Relaxed structures from a DFT study of a free-standing (101) film of 8 cation layers cut from polar orthorhombic (Pca21) ZrO2; polar axis c, with 1 × (3 O replaced by 2 N) on each face per 37 Å² cell, faces named by its polarization as cut

They can include metastable forms, forms that only their symmetry keeps from distorting, and reference structures, such as a clean host or a free molecule. Many lattices were held, and may come from another functional. Learned potentials proposed many of the starting structures, and made any amorphous part.

A film (4 N, 26 O and 16 Zr atoms), relaxed in r2SCAN+rVV10:
46
Lattice="5.0622 0 0 0 7.3253 0 0 0 27.4" pbc="T T F"
O 2.136 2.203 7.024
O 4.764 2.32 6.985
N 0.076 5.912 7.26
Zr 0.887 0.547 7.417
Zr 0.864 3.982 7.423
O 2.622 4.373 8.327
Zr 3.406 2.235 8.594
N 2.379 0.187 8.817
Zr 3.831 5.948 9.017
O 4.869 0.736 9.076
O 5.018 3.803 9.222
O 2.43 2.469 10.373
Zr 1.325 0.406 10.677
O 0.015 6.042 10.709
O 2.54 5.545 10.856
Zr 1.143 3.963 11.005
O 0.179 2.02 11.394
O 2.678 0.462 12.188
Zr 3.677 5.846 12.574
O 5.038 4.267 12.69
Zr 3.835 2.046 12.824
O 2.485 3.675 12.781
O 4.976 0.025 13.176
O 2.472 5.899 14.208
O 4.998 2.314 14.544
Zr 1.301 3.909 14.492
O 2.507 1.679 14.61
Zr 1.164 0.096 14.772
O 0.16 5.472 15.192
O 2.675 3.864 15.949
Zr 3.694 1.953 16.312
O 0.135 0.498 16.497
O 2.657 7.266 16.589
Zr 3.771 5.463 16.669
O 4.895 3.489 17.041
O 2.521 2.075 18.139
N 2.293 5.247 18.285
Zr 1.411 7.313 18.308
O 4.861 5.855 18.468
Zr 0.979 3.636 18.727
O 0.16 1.503 19.1
Zr 3.47 1.936 19.949
Zr 3.375 5.38 19.923
N 2.652 0.036 20.108
O 4.73 3.802 20.214
O 2.287 3.571 20.415

A film (4 N, 26 O and 16 Zr atoms), relaxed in r2SCAN+rVV10:
46
Lattice="5.0622 0 0 0 7.3253 0 0 0 27.5" pbc="T T F"
O 2.182 2.211 7.041
O 4.813 2.334 7.006
N 0.125 5.923 7.283
Zr 0.935 0.558 7.435
Zr 0.913 3.995 7.448
O 2.681 4.388 8.324
Zr 3.452 2.247 8.609
N 2.43 0.193 8.83
Zr 3.881 5.956 9.04
O 4.919 0.749 9.096
O 5.061 3.824 9.252
O 2.43 2.48 10.359
Zr 1.381 0.424 10.687
O 0.051 6.062 10.755
O 2.575 5.542 10.87
Zr 1.173 3.965 11.049
O 0.211 2.018 11.438
O 2.733 0.482 12.191
Zr 3.711 5.849 12.585
O 0.013 4.269 12.747
O 2.527 3.658 12.804
Zr 3.894 2.043 12.891
O 4.982 0.027 13.264
O 2.452 5.902 14.17
Zr 1.371 3.919 14.543
O 5.04 2.312 14.626
O 2.528 1.685 14.656
Zr 1.193 0.077 14.833
O 0.218 5.459 15.282
O 2.744 3.891 16.007
Zr 3.71 1.978 16.354
O 0.138 0.455 16.606
O 2.66 7.251 16.626
Zr 3.881 5.496 16.819
O 4.961 3.43 17.139
O 2.603 2.08 18.21
Zr 1.366 7.285 18.316
N 2.389 5.269 18.393
N 4.965 5.803 18.629
Zr 0.997 3.736 18.821
O 0.257 1.477 19.277
Zr 3.515 1.988 19.993
Zr 3.488 5.395 20.01
O 2.753 0.063 20.232
O 4.728 3.738 20.353
O 2.313 3.571 20.494

A film (4 N, 26 O and 16 Zr atoms), relaxed in r2SCAN+rVV10:
46
Lattice="5.0622 0 0 0 7.3253 0 0 0 27.7" pbc="T T F"
O 4.968 2.288 6.994
O 0.341 5.875 7.248
O 2.325 2.095 7.358
Zr 0.985 0.522 7.534
Zr 1.096 3.929 7.516
O 2.91 4.472 8.173
Zr 3.736 2.347 8.781
O 2.386 7.23 8.981
N 4.907 0.595 9.133
Zr 4.059 5.845 9.245
N 0.161 3.883 9.295
O 2.455 2.37 10.367
Zr 1.39 0.435 10.759
O 2.816 5.301 10.922
O 0.242 5.998 10.983
Zr 1.236 3.895 11.155
O 0.241 1.968 11.549
O 2.807 0.364 12.24
Zr 3.789 5.754 12.711
O 2.582 3.495 12.933
O 0.078 4.183 12.9
Zr 3.952 1.914 13.057
O 5.01 7.27 13.445
O 2.477 5.776 14.253
Zr 1.418 3.811 14.642
O 2.616 1.53 14.799
O 0.057 2.222 14.768
Zr 1.257 7.296 14.989
O 0.272 5.359 15.457
O 2.773 3.749 16.148
Zr 3.768 1.822 16.545
O 2.772 7.045 16.719
O 0.285 0.418 16.779
Zr 3.919 5.282 16.94
O 4.986 3.349 17.332
N 2.693 1.832 18.406
Zr 1.528 7.196 18.456
N 2.375 5.118 18.565
O 4.916 5.815 18.717
Zr 1.205 3.367 18.918
O 0.38 1.241 19.531
Zr 3.627 1.785 20.185
Zr 3.518 5.192 20.163
O 4.856 3.619 20.34
O 2.869 7.164 20.45
O 2.438 3.428 20.706
